Calculated properties

Formula	Space group	Case	Theory	min. optical phonon freq. at Γ (imag. as negative) [cm^-1]
Sr2YScNi4Zn2	C222	in the unit cell of Sr2YScPt4Zn2	DFT (r2SCAN)	28.34
LaMnSi	P4/nmm	-	rVV10	86.16